Calculated properties

magnesium zirconium nitride Mg4ZrN4 (#2)
functional: r2SCAN shifted to the HSE06 gap
calculated onset above band gap: 0.36 eV
onset of direct absorption at 10 per μm: 3.79 eV
direct absorption at 589 nm: 0.00 per μm
efficiency of an ideal solar cell 0.5 μm thick by direct absorption: 6.7 %

Li4P2O7 (lithium pyrophosphate) (#14)
functional: r2SCAN shifted to the HSE06 gap
refractive index at 589 nm (along b): 1.53
refractive index at 589 nm (at 11° from c): 1.54
refractive index at 589 nm (at 44° from a): 1.55

Ca2Rh4IrB4 (Fmmm)
functional: r2SCAN
formation energy: -0.71 eV/atom

Bi2S6O21 (#2)
functional: r2SCAN+rVV10
electron effective mass: 2.40 m_e

AgZnAl4 intermetallic (#12)
functional: r2SCAN
electrons per atom (filled shells, Ag 4d): 9.8
band centre from the Fermi level (filled shells, Ag 4d): -5.93 eV
electrons per atom (filled shells, Zn 3d): 10
band centre from the Fermi level (filled shells, Zn 3d): -8.03 eV
electrons per atom (filled shells, Al 3p): 2.3
band centre from the Fermi level (filled shells, Al 3p): -4.47 eV

PuHCl6 (#15)
functional: r2SCAN+rVV10
electron density of states mass: 21 m_e
effective density of conduction states at 300 K: 2.5e+21 per cm³
distance to the next conduction band of its spin: 0.00 eV
distance to the conduction bottom of the other spin: 0.70 eV
hole mass: 10 m_e
hole density of states mass: 8.2 m_e

Cu2ZrTeSe2 (C2/m)
functional: r2SCAN
electron density of states mass: 0.81 m_e
effective density of conduction states at 300 K: 1.8e+19 per cm³
distance to the next conduction band: 0.52 eV
hole mass: 0.47 m_e
hole density of states mass: 0.63 m_e
effective density of valence states at 300 K: 1.2e+19 per cm³

C4H10I3NZr (P-1)
functional: HSE06
calculated least direct gap: 2.91 eV
calculated band gap with spin-orbit coupling: 2.82 eV
calculated least direct gap with spin-orbit coupling: 2.82 eV